[HSE06 with spin–orbit coupling] CuGaOS in P21/c, electrons: thermopower S with 1e+18 carriers/cm³ at 600 K = -399 uV/K, thermopower S with 1e+19 carriers/cm³ at 600 K = -209 uV/K, thermopower S with 1e+20 carriers/cm³ at 600 K = -71 uV/K